Pt on Si's site next to interstitial F in diamond cubic Si (Fd-3m) (charge 0, spin 1/2, about Cs symmetry, nucleus: Si with 4 Si at 2.35 to 2.37 Å, 3.81 Å from the atom with the most spin, mean of 2 alike) was studied in HSE (remark: sensitive to the k-mesh; the isotropic part lacks core polarization), where its A_iso(²⁹Si) equals -27.2 MHz and its ²⁹Si anisotropic HFCC A_aniso (A∥ = A_iso + 2A_aniso) equals -3.71 MHz.

The Ge_Si–N_O pair in quartz (SiO2) (P3221) (charge 0, spin 1/2, about C1 symmetry, nucleus: O with 2 Si at 1.60 to 1.61 Å, 2.66 Å from the atom with the most spin) was studied in DD-PBE0 on HSE06 geometries, where its isotropic hyperfine parameter a for ¹⁷O equals -3.00 MHz, its ¹⁷O axial hyperfine parameter b with A∥ = a + 2b equals -1.17 MHz, its quadrupolar coupling constant χ of oxygen-17 equals -5.38 MHz and its site spin magnetisation (Voronoi-cell integration) equals 0.005 electrons.

F_O in low-density a-InGaZnO4 (4.75 g/cm³) (fourfold-coordinated O site, originally 1.88 Å from Ga, 2.01 Å from Zn, 2.26 and 2.45 Å from two In, Fermi level at the bottom of the conduction band, ½F2 and ½O2 as references) was studied in DD-PBE0 (remark: a learned potential made the glass; not checked against measurements; one site in one model), where its formation energy in charge state +1 equals -0.09 eV and its formation energy in charge state -1 equals -1.09 eV.

Within r2SCAN+rVV10, tetrakis(tert-butoxo)hafnium adsorbed on a full inhibitor layer of acetylacetone (enol) (bound by Hacac + OH* → C5H7O2* + H2O; 3.3 per nm²), less one molecule per cell, on amorphous HfO2 with 6.7 OH per 100 Å² of surface (slab cell with a surface area of 1.19 nm²) (remark: crowded by its periodic images; one patch of a glass that a learned potential made) is found to have a minimum distance between hydrogen atoms of the molecule and hydrogen atoms of the inhibitors of 2.16 Å, a vertical distance of the precursor's Hf above the undisturbed layer's highest heavy atom of 2.4 Å and a Q_Bader(adsorbate) of 0.00 e.